Computed values

Q: What does DD-r2SCAN give for Cl on O's site next to Sc on Zr's site in monoclinic ZrO2 [P21/c] (in its lowest form at each charge) (remark: the supercell may bias an open shell's anisotropy; unreliable, as a carrier is only weakly bound; not checked against measurements)?
A: The linear strain dependence of the formation energy under in-plane biaxial tension on (001), defect charge -1, Fermi level pinned at the valence band edge is -223 meV/% and the first derivative of the defect formation energy with respect to tensile strain, [100] uniaxial stress, q = -1, Fermi level pinned at the top of the valence band is -67 meV/%.

Q: What does HISS give for fluorine incorporated in place of oxygen in an amorphous InGaZnO₄ network quenched at 3 kelvin per picosecond (on O site, pre-defect bond distances to Ga/In/In = 1.84/2.06/2.12 Å) (remark: a learned potential made the glass; not checked against measurements; one site in one model)?
A: The Fermi level, counted upwards from the conduction band minimum, at which the ion takes two electrons and parts into a neutral O vacancy and a distant ion (charge +1) is 0.32 eV.

Task: estimate the r2SCAN+rVV10 result for the band of the antisymmetric Ge-H stretch of GeH2 bonded to two Ge (mixed with the Ge-H stretch of GeH2 bonded to Ge; one mode per cell) at the reacting site after the step Ge2H6(g) → Ge2H5* + H* (at the two atoms of one dimer (bare Ge and bare Ge)) on (2×1) reconstruction of clean Si(001) (2.4 nm² supercell) (remark: the product may have lower forms).
Answer: ω_harm 2131 1/cm, fundamental frequency in the Morse oscillator model 2053 1/cm and ν̃_harm with H replaced by ²H 1519 1/cm

Q: What does r2SCAN+rVV10 give for the reaction Si-Si + CH3OH → Si-OCH3 + H-Si of one molecule with one Si-Si bond in hydrogenated amorphous Si network (H₁₂Si₁₀₈) in which 10% of the atoms are H (one Si–Si bond (2.47 Å) chosen for a low-lying TS, with 4 Si around the attacked atom and 4 Si around the leaving atom, whose other bonds lie at 102°, 104° and 135° to it) (remark: a learned potential made the glass; some cells of the glass have a lower form)?
A: The zero-point contribution to the energy of reaction (referenced to the isolated molecule and pristine glass) is -0.01 eV.

Task: estimate the r2SCAN+rVV10 result for a w-Al₀.₈₆B₀.₁₄N(0001) capacitor (Pt(111) electrodes, shorted, V = 0) (single-domain ordered alloy film of 8 cation planes, less abundant cation in zigzag chains, atomically sharp contacts to fcc platinum strained to the film, first plane at the interface P points away from) (remark: not checked against measurements; an electrode reconstructed).
Answer: out-of-plane polar off-centering of cations relative to anions in cation plane 1 0.48 angstrom, out-of-plane polar off-centering of cations relative to anions in cation plane 2 0.56 angstrom, out-of-plane polar off-centering of cations relative to anions in cation plane 3 0.56 angstrom, out-of-plane polar off-centering of cations relative to anions in cation plane 4 0.56 angstrom, out-of-plane polar off-centering of cations relative to anions in cation plane 5 0.56 angstrom and out-of-plane polar off-centering of cations relative to anions in cation plane 6 0.56 angstrom

Q: What does r2SCAN molecular dynamics give for the recoil ejection of Ti(OH) from the surface of hydroxylated anatase TiO2(001), with 4.7 terminal OH per nm² (centre-of-mass kick of 16.73 eV on Ti(OH) along the outward normal, anchored by 4 Ti-O bonds, Ti 2.25 Å under the highest atom, 1.28 nm² cell, 0 K, one trajectory, fragment defined as the kicked atoms plus attached ligands, excluding any that came off)?
A: The Δz of the departing fragment at 7.63 fs is 0.53 angstrom, the Δz of the departing fragment at 15.18 fs is 1.01 angstrom, the Δz of the departing fragment at 24.36 fs is 1.53 angstrom, the Δz of the departing fragment at 34.78 fs is 2.01 angstrom, the Δz of the departing fragment at 48.9 fs is 2.52 angstrom and the Δz of the departing fragment at 67.44 fs is 3.02 angstrom.

Task: estimate the r²SCAN result for In at the coincidence interface of Mo(110) with O-terminated α-quartz SiO2(0001) (one solute atom per 1.19 nm², matched at 17:6 surface cells, rotated by 4.7°, SiO2 strained by -0.9% and -4.3%) (remark: not checked against measurements; an idealized interface, with no sites tried inside the SiO2; the partner has distorted; the conductor would break within itself first; the fracture surfaces are metastable; the bare oxygen-rich face may have a lower form).
Answer: solute segregation energy to the free Mo fracture surface relative to a substitutional site in bulk Mo (negative if bound) -3.77 eV

Q: What does r²SCAN give for an In atom (with a share of the trapped electrons; neighbours O at 2.11, 2.18 and 2.21 Å; nearest metal In at 2.88 Å; 1.95 Å from the defect) at an O vacancy holding one H (charge -1; as H on metal; the missing O was bonded to 3 In; nearest metals In at 1.9 Å, In at 2.0 Å, In at 2.4 Å, In at 3.0 Å and Ga at 3.5 Å) in a-In–Ga–Zn–O with cation ratio In:Ga:Zn = 3:2:1 (remark: not checked against measurements; a learned potential made the glass; metals trap two of the electrons, and in HSE06 such forms are almost never as stable as charge +1; without the cell's charged background, about 0.2 eV higher per unit of positive charge; with the core hole its sign may differ)?
A: The initial-state In 1s core-level binding energy shift relative to the In average in the defect-free film is 0.42 eV and the In 1s binding energy shift without final-state effects, relative to the same atom in the absence of the defect is 0.17 eV.

Q: What does r2SCAN on HSE06 geometries give for a C vacancy next to Be at a substitutional site in C (carbon) [Fd3̄m] (charge -1, spin 1/2, about Cs symmetry, nucleus: C with 4 C at 1.54 to 1.55 Å, 2.45 Å from the atom with the most spin)?
A: The Voronoi atomic spin population ρ is 0.031 electrons.

Q: What does DD-r2SCAN give for a H interstitial defect next to As at the Si position in 4H-silicon carbide (Si(h) site, total magnetization 0 μ_B (q = +2) and 1 μ_B (q = +1), metastable structure at q = +1) (remark: one charge is never the lowest (negative U); the pair isn't bound at some charges)?
A: The trap level Et − Ev (+2/+1) is 2.13 eV and the trap depth Ec − Et (+2/+1) is 1.37 eV.

Task: estimate the r2SCAN ΔSCF on r2SCAN+rVV10 geometries result for an F atom (bonded to N; one of 3 alike) of intact adsorbed NF3 on OH-terminated m-HfO₂(001) (7.6 bridging OH nm⁻²) (adsorbed at a surface density of 0.95 × 10¹⁴ per cm²) (remark: not checked against measurements; at best metastable, as a reacted form is lower; less sure, as electrons probably drifted into a level that the hole pulls down).
Answer: EB(F 1s) − EB(F 1s, F bonded to N in NF₃ gas) -1.21 eV and final-state contribution to the F 1s core-level shift relative to F bonded to N in gas-phase NF₃ -1.83 eV

Task: estimate the PBE0-D3(BJ)/SMD//B3LYP-D4 result for the aqueous-phase H₂O₂ oxidation of the Si(SiH₃)(OH)₂-SiH₃ cluster model of Si at its Si-Si bond (etchant 1 mol dm⁻³, 1 additional explicit solvent water, stepwise oxidation) (remark: this method missed its lab check).
Answer: complexation free energy at 25 °C (reactant complex minus separated reactants) 18.6 kJ/mol, free energy of activation from the separated reactants to the first transition state at 25 °C (Si–O bond formation with 2 hydrogen transfers) 106.3 kJ/mol, Gibbs free energy change for forming the intermediate adduct from the separated reactants at 25 °C 69.9 kJ/mol, G_rel of TS2 (Si–O formation + Si–Si scission + O–O scission + H transfer, 25 °C, zero at isolated reactants) 74.2 kJ/mol and Gibbs free energy change from the separated reactants to the product complex at 25 °C -510.6 kJ/mol

Task: estimate the optB86b-vdW on r2SCAN geometries result for Si hopping between interstitial positions in ZrB₂ (zirconium diboride) [P6/mmm] (remark: not checked against measurements; a lower path may be missing).
Answer: barrier to migration parallel to the (001) plane 4.26 eV

Task: estimate the r²SCAN result for Al on Ge's site next to P on Ge's site in α-quartz GeO2 [P3121] (charge 0, C1 symmetry, local vibrational mode: the 4th highest of 12, mainly a stretch of O-P) (remark: may lie within the host's longitudinal optical band).
Answer: fraction of the mode's kinetic energy on one O atom 1.56 Å from the defect P atom 0.65, fraction of the mode's kinetic energy localized on the defect's P atom 0.15, fraction of the mode's kinetic energy on one O atom 1.50 Å from the defect P atom 0.04 and fraction of the mode's kinetic energy on one O atom 1.55 Å from the defect P atom 0.03

Q: What does ωB97M-V//r2SCAN+rVV10 give for SiH2(NEt2)2 adsorbed on bare In0.5Ga0.5As(110) (molecular adsorbate, areal density 0.51 nm⁻²) (remark: the same calculation in r2SCAN+rVV10 missed its lab check; the alloy is an ordered stand-in)?
A: The adsorbate binding energy Eb (more negative = stronger binding) is -1.35 eV.

Q: What does r2SCAN+rVV10//rev-vdW-DF2 give for the elementary step Si₃H₈* → SiH₃SiH₂SiH₂* + H* on the Si termination of tetragonal WSi₂(112) at 6.4 nm⁻² Br precoverage (1.24 nm² surface supercell) (remark: the same calculation in rev-vdW-DF2 missed its lab check on clean surfaces' barriers; the surface itself rearranges; the layer has a lower arrangement that the search missed; the layer rearranges into a higher form than its reference, and a lower one may exist; the saddle is mainly another motion than the bond's breaking)?
A: The reaction barrier measured from the adsorbed reactant is 1.08 eV.

Q: What does r²SCAN give for an O atom (bonded to 2 In and 2 Zn; 3.15 Å from the defect) at an O vacancy (charge +2; the missing O was bonded to 3 In; nearest metals In at 2.3 Å, In at 2.4 Å, In at 2.5 Å, Zn at 3.2 Å and In at 3.4 Å) in a-In–Ga–Zn–O with cation ratio In:Ga:Zn = 2:1:2 (remark: not checked against measurements; a learned potential made the glass; includes a lasting rearrangement of the glass; without the cell's charged background, about 0.2 eV higher per unit of positive charge; with the core hole its sign may differ)?
A: The initial-state O 1s core-level binding energy shift relative to the O average in the defect-free film is 0.17 eV and the O 1s binding energy shift without final-state effects, relative to the same atom in the absence of the defect is 0.28 eV.

Task: estimate the DD-PBE0 on HSE06 geometries result for an O interstitial next to Ti at the In position in cubic indium oxide (charge +2, spin 1/2, on the In site with 6 O at a mean 2.19 Å, about C1 symmetry, nucleus: Ti with 7 O at 1.91 to 2.13 Å, part of the defect, 2.13 Å from the atom with the most spin) (remark: not checked against measurements).
Answer: ⁴⁷Ti quadrupolar coupling constant 24.5 MHz

Q: What does ωB97M-V/C-PCM//B3LYP-D4 with no outer waters and a literature proton hydration energy give for the acid dissociation [Pb(H₂PO₄)(H₂O)₄]⁺ ⇌ [Pb(HPO₄)(H₂O)₄] + H⁺ in water (ligand, in any protonation state: phosphate) (remark: the same calculation in ωB97M-V/SMD missed its lab check)?
A: The acid dissociation constant (pKa) at 25 °C is 3.1.

Q: What does RPBE//r2SCAN+rVV10 give for the reaction Ni* + 2 HCl(g) + 2 pyridine(g) → NiCl2(py)2(g) + H2(g) (py = pyridine) at the added Ni atom (originally bonded to 3 Ni) on Ni(111) with one atom added on the surface (surface unit cell of 1.30 nm²) (remark: not checked against measurements; a structure isn't fully relaxed; another spin state is close in energy)?
A: The net reaction energy per atom removed is -1.54 eV.

Q: What does LAK give for Nb at the Hf site in amorphous HfO₂ and amorphous SiO₂ between TiN(001) electrodes with 1.7 additional O per nm² (2.6 Å from the electrode surface plane at interface 1 (a-HfO₂), coordinated by 1 N + 6 O, 8.6×10¹³ cm⁻²) (remark: one site in one model; not checked against measurements)?
A: The formation energy at the electrode's Fermi level (against bcc Nb and hcp Hf) is 2.66 eV.

Q: What does r2SCAN+rVV10 give for Ti/Al(111) (single adatom, 1.5% biaxial tensile strain) (remark: not checked against measurements)?
A: The Ed (hopping, easiest direction) is 0.168 eV and the adatom–surface atom exchange barrier, Eex is 0.730 eV.

Task: estimate the ωB97M(2) with measured sublimation enthalpies and rev-vdW-DF2's formation energy of the solid result for the reaction Co(iPr-dad)2(g) + 2/3 Si3H8(g) → CoSi2(s) + 2 iPr-dad(g) + 8/3 H2(g) (iPr-dad: 1,4-diisopropyl-1,4-diazabutadiene) (remark: the same calculation in ωB97M-V missed its lab check).
Answer: ΔH_rxn(298 K) -1.36 eV

Task: estimate the harmonic transition-state theory on RPBE//rev-vdW-DF2 result for the reaction Mo((CH3)3CN)2(N(CH3)2)2* → Mo((CH3)3CN)2(N(CH3)2)* + N(CH3)2* on Mo(110) precovered with 4.6 CO per nm² (1.75 nm² cell) (remark: any barrier to entering the layer is left out; may be too fast, as any rise to the separated fragments isn't counted).
Answer: log10 of the reactive sticking coefficient at 300 °C, neglecting site blocking by the layer -15.5